Compound & Symmetry & System & Functional & Remark & Result \\
\hline
RhPt5In2 & Pbam & neutral Pt-on-Rh antisite defect, 32-atom host supercell & r2SCAN meta-GGA & - & mean outward shift of the defect site's first shell of neighbours 0.014 Å; largest shift of a host atom 0.022 Å \\
Nb3Ru & Fm-3m & neutral C at an interstitial site, 32-atom supercell, referenced to the pure elements & AM05 & doubtful: it includes the strain energy of another functional's geometry & formation energy 0.41 eV \\
GaAl5P6 & R3 & substitutional Pb impurity at the Al site (site 2 of 3), 1 of 20 replaced & r2SCAN meta-GGA & - & net spin moment of the cell 0.999 μB; largest spin moment on one atom 0.107 μB \\
Ir3Ni(11-20) & P-6m2 & film thickness 5.4 Å & DFT (PBEsol) & - & calculated band gap 0.00 eV \\
InHBr(001) & C2/m & film thickness 13.4 Å & HSE06 hybrid DFT & - & calculated smallest direct gap 3.049 eV \\
HfTi2GeO8 & Immm & - & HSE06 hybrid DFT & - & volume 10.6 Å³ per atom \\
Al4P2AsSb(11-20) & P3m1 & film thickness 4.0 Å & BEEF-vdW & - & electron affinity 3.85 eV \\
Ga6PAs4Sb & Pm & neutral Ga vacancy (next to 2 As, 1 P and 1 Sb), 24-atom host supercell & r2SCAN meta-GGA & - & mean outward shift of the defect site's first shell of neighbours -0.209 Å; largest shift of a host atom 0.551 Å \\